{"compound": "intermetallic Y4AgZn", "space_group": "P4/mmm, #123", "system": "(110) facet, 7.5 Å thick film", "method": "WC", "mean density of states in a window of roughly ±0.2 eV centred on EF [states/eV per atom]": 1.322}
{"compound": "silver lead oxide Ag5Pb2O6", "space_group": "P-31m, #162", "system": "neutral C interstitial, 26-atom supercell, referenced to the pure elements", "method": "MACE-MPA-0 (machine-learned potential)", "defect formation enthalpy ΔHf [eV]": 0.77}